DFT results

1. PtPd3 intermetallic (P-6m2), (11-20) surface plane, slab thickness = 5.5 Å: SevenNet-0 (machine-learned potential) surface formation energy 1.5 J/m2
2. NbPt3Al2 intermetallic (P4/mmm), (110) surface plane, slab thickness = 8.0 Å: DFT-HSE06 (remark: doubtful: it includes the strain energy of another functional's geometry) surface formation energy 1.9 J/m2
3. strontium ruthenium hydride Sr2RuH6 (Fm-3m), (110) surface plane, slab thickness = 10.6 Å: rVV10 E_vac − E_VBM 4.0 eV
4. Ti2Zn5Sn (Pbam), Zr substituting for Ti, 1 in 8: DFT-r2SCAN DOS near EF (about ±0.4 eV) 0.394 states/eV per atom